{"formula": "mono-H-terminated Si(100)-(2×1) (one H bonded to each dimer atom)", "case": "etch step (*Si)2(*SiH)SiH + HF(g) + HF(g) → (*Si)2(*SiH)SiF + HF(g) + H2(g) (HF replacing H, with a second HF as the proton's relay), surface area of 1.18 nm² per cell", "xc": "transition-state theory on HSE06-D3(BJ)//r2SCAN+rVV10", "remark": "r2SCAN+rVV10 missed its lab check on barriers", "log10(k/s⁻¹) from the adsorbed state at 25 °C": -8.7, "log10(k/s⁻¹) from the adsorbed state at 250 °C": -0.1, "log10(k/s⁻¹) from the adsorbed state at 600 °C": 4.5}